Computed values

Calculations on CaHg3 (space group Pm-3m) with PBEsol yield a calculated band gap of 0.00 eV. As measured, CaHg3 (hP8 (Ni3Sn type), P63/mmc) has a band gap of 0 eV (a metal, no gap). Calculations on wurtzite AlSb (+2.4% equibiaxial strain in (0001), other strain components zero) with GW (G0W0 from PBE) yield a calculated band gap of 1.14 eV. Experimentally, unstrained AlSb (phase not stated) has a band gap of 1.6 eV (indirect, approximate absorption edge, optical absorption). Calculations on InGaAl2S6 (space group Cm, no. 8) with LDA yield a calculated band gap of 2.14 eV. Calculations on TiNbGe2 (space group Amm2, no. 38) (+1.5% equibiaxial strain in (100), other strain components zero) with r²SCAN+SOC yield a calculated band gap of 0.00 eV. With GW (G0W0 from PBE), we obtain for wurtzite BAs (space group P63mc) a calculated band gap of 1.71 eV. In experiments on BAs (zincblende, F-43m), the band gap is 1.82 eV. With GW (G0W0 from PBE), we obtain for cubic perovskite CsMgF3 (biaxial ε∥ = +0.8%, (001) plane) a calculated band gap of 10.42 eV. Calculations on GeSi5N8 (space group I-4, no. 82) (uniaxial [110] strain of -3%, laterally clamped) with PBE+D3(BJ) yield a calculated band gap of 3.71 eV. Calculations on a sheet of Sn2TeSSe2 (biaxially strained in plane by -0.75%) with PW91 yield a calculated band gap of 0.00 eV.